At the GGA-PBEsol level, SrCN₂ (R3̄m) shows a density of 5.203 g/cm³, a mean distance to the nearest neighbour of 2.064 Å, a lattice constant a of 2.971 Å, a lattice constant c of 15.98 Å and a mean distance from the C site to its 6 nearest neighbours of 1.926 Å.

At the PET-OMat-S (machine-learned potential) level, CaYAl₈ (Cmmm) shows a volume of 20.7 Å³ per atom.

At the HSE level, LaTiNO₂ (Pmma) shows a calculated band gap of 1.80 eV.

According to r²SCAN, a 2D form of GeSSe has an ionization potential of 5.92 eV.